Task: estimate the AM05 result for ordered Sr0.5Ca0.5Al2O4 in #6.
Answer: V/N 10.8 Å³ per atom

Task: estimate the HLE17 result for Al5N2P2As in #160 (-2% [1-100] uniaxial strain).
Answer: D(E) averaged from about 0.2 eV below to about 0.2 eV above EF 0.023 states/eV per atom

Task: estimate the r²SCAN+SOC result for CaLa2AuAl3Ge2 in #38.
Answer: V/N 22.6 Å³ per atom

Task: estimate the HSE06+BSE result for MgHfSiO5 in #9.
Answer: binding energy of the lowest zero-momentum exciton 0.857 eV, E_opt (first bright exciton) 5.494 eV and 589 nm refractive index with excitonic contributions included 1.885